At the DFT (PBEsol) level, Co2KP2 (space group I4/mmm) shows a lowest Γ-point phonon frequency excluding acoustic modes (imaginary reported as negative) of 117.1 cm^-1.
According to DFT (PBEsol), In2AgCuS2Se2 (space group P1) has a lowest Γ-point phonon frequency excluding acoustic modes (imaginary reported as negative) of 44.22 cm^-1.
At the r2SCAN+D3(BJ) level, Ra2NaO6Br (space group Fm-3m) (using the NaRa2O6I cell parameters) shows a lowest Γ-point phonon frequency excluding acoustic modes (imaginary reported as negative) of 87.82 cm^-1 and an extraordinary minus ordinary refractive index of 0.000.
According to SOGGA, Ni2PtTi (space group P4/mmm) has a lowest Γ-point phonon frequency excluding acoustic modes (imaginary reported as negative) of 155.4 cm^-1.
At the DFT (PBEsol) level, ordered In0.75Ga0.25As0.75Sb0.25 (space group Pmm2) (using the In3GaP3Sb cell parameters) shows a lowest Γ-point phonon frequency excluding acoustic modes (imaginary reported as negative) of 22.94 cm^-1.
At the DFT (r2SCAN) level, ordered Mg0.25Hg0.5Zn0.25Te (space group P3m1) (+2.25% shear deformation between [11-20] and [0001]) shows a lowest Γ-point phonon frequency excluding acoustic modes (imaginary reported as negative) of 17.78 cm^-1.
According to DFT (PBEsol), Al2PtMo (space group P4/mmm) (using the MoCuAl2 cell parameters) (remark: doubtful: differences from other cells or methods may come from unequal k-meshes, smearings or other settings) has a lowest Γ-point phonon frequency excluding acoustic modes (imaginary reported as negative) of 130.3 cm^-1.
At the MACE-MPA-0 (machine-learned potential) level, CuLiZr4 (space group Cmmm) shows a lowest Γ-point phonon frequency excluding acoustic modes (imaginary reported as negative) of 88.63 cm^-1.
According to hybrid DFT (HSE06), InGaPBi (space group P3m1) has a lowest Γ-point phonon frequency excluding acoustic modes (imaginary reported as negative) of 39.98 cm^-1.
According to PET-OMat-S (machine-learned potential), HgZn4Te5 (space group R3m) (at 0.5 GPa) has a lowest Γ-point phonon frequency excluding acoustic modes (imaginary reported as negative) of 21.34 cm^-1.
According to SevenNet-l3i5+D3(BJ) (machine-learned potential), ordered Zn0.5Hg0.5Te (space group P3m1) has a lowest Γ-point phonon frequency excluding acoustic modes (imaginary reported as negative) of 14.58 cm^-1.
At the DFT (LDA) level, WIrO5 (space group Amm2) shows a lowest Γ-point phonon frequency excluding acoustic modes (imaginary reported as negative) of 80.27 cm^-1.